Simulation summary

AlN(0001), with NH2 on three in four of the top Al atoms and NH3 on the rest, reaction N-H* + Ru(EtCp)(dmpd) → N-Ru(dmpd)* + EtCpH (Ru(EtCp)(dmpd) = (2,4-dimethylpentadienyl)(ethylcyclopentadienyl)ruthenium), 1.00 nm² cell; rev-vdW-DF2//r²SCAN+rVV10 (remark: not checked against measurements; the polar slab has an unscreened field); reaction energy from the separated reactants to the adsorbed products 2.17 eV; reaction energy from the separated reactants to the separated products 3.51 eV; net reaction energy with reactants and products at infinite separation and the surface annealed 0.70 eV; ΔE<sub>des</sub> (gaseous product) 1.33 eV
single F-for-O substitution in an amorphous oxide with cation composition In:Ga:Zn = 2:1:1, on O site, pre-defect bond distances 1.98 Å to Zn and 2.07/2.15/2.28 Å to In, E<sub>C</sub> − E<sub>F</sub> = 0, w.r.t. ½F<sub>2</sub> and ½O<sub>2</sub>; DFT (r2SCAN) (remark: a learned potential made the glass; not checked against measurements; one site in one model); E<sub>f</sub> (q = +1) -1.49 eV
gaseous MoO(NH2)2⁻, doublet, anion of: diamidooxomolybdenum; ωB97X-D3(BJ); energy of zero-point vibrations 1.363 eV; harmonic wavenumber of the lowest-frequency vibration 75 cm-1; ω<sub>max</sub> (harmonic) 3638 cm-1
the aqueous cleavage of the Si-F bond of Si(OSiH3)3-F (a cluster model of fluorinated SiO2) by water (helped by NH3), 3 further explicit waters, etchant at 1 mol/L, associative path; r²SCAN-D4/SMD//B3LYP-D4 (remark: this method missed its lab check; in ωB97M-V/SMD it lies below a neighboring minimum, so is no barrier from that side); G(TS2) − G(separated reactants) for H transfer at 25 °C 18.0 kJ mol⁻¹
monoclinic Al7 Ga1 N8 (space group Cm), tungsten interstitial (W<sub>i</sub>), alloy with an ordered atomic arrangement; DD-RSH-CAM; minimum W–N interatomic distance in charge state 0 2.20 Å; minimum W–N interatomic distance in charge state -2 2.26 Å
gaseous RuO2F⁺, triplet, cation of: fluorodioxoruthenium; B2GP-PLYP-D3(BJ)//ωB97X-D3(BJ) (remark: the singlet is spin-contaminated, so the true gap may differ much; a ground state's spin is unsure; spin-contaminated); E<sub>el</sub>(S = 0) − E<sub>el</sub>(S = 1) 0.12 eV
rhombohedral Ga1 In1 O4 Zn1 (space group R3m), sodium substituting for indium (Na<sub>In</sub>); hybrid DFT (HSE06) (remark: a charge may not be stable); emission linewidth at room temperature for electron capture by the -1 charge state 0.60 eV
amorphous 3:1:2 indium-gallium-zinc oxide, Zn atom (bonded to 5 O; 3.71 Å from the defect) at an O vacancy holding two H (charge +2; as one H on metal and a hydroxyl; the missing O was bonded to 2 In, 1 Ga and 1 Zn; nearest metals In at 2.0 Å, In at 2.2 Å, Ga at 2.2 Å, Zn at 2.9 Å and Ga at 3.4 Å); DFT (r2SCAN) (remark: such values missed their lab check; a learned potential made the glass); zinc-67 quadrupolar coupling C_Q 15.0 MHz; quadrupolar asymmetry 0.53